Calculated properties

formula; symmetry; theory; bulk modulus [GPa]
thortveitite-type dicalcium diarsenate; -; r²SCAN; 88
CoPt5Cu4; P4/mmm, No. 123; r²SCAN; 215
Fe2Ni5Al; I4/mmm, No. 139; r²SCAN; 193
Sr10Fe5WMo4O30; P-1; r2SCAN+U; 160
SrLa2Au3; Cmmm; r²SCAN; 61
PdZnIn4; P4/mmm, No. 123; r²SCAN; 66
3R-tantalum carbosulfide; -; r2SCAN+rVV10; 77
HfTaMn2; P4/mmm, No. 123; r²SCAN; 201
NbPd9Al2; P4/mmm; r²SCAN; 190
La3Mg2In; P4/mmm, No. 123; r²SCAN; 35
Sr2Ru2BP2; C2/m, No. 12; r²SCAN; 86
TaNi2Pt; I-4m2, No. 119; r²SCAN; 259